Simulation summary

| Compound | Symmetry | Functional | Electronic permittivity | Refractive index | Birefringence | Reflectance below the gap | Electronic polarisability [Å³ per formula unit] |
|---|---|---|---|---|---|---|---|
| monoclinic Ca2LaAgSe4 | P2/m | DFT-HSE06 | 6.00 | 2.45 | 0.041 | 0.177 | 31.1 |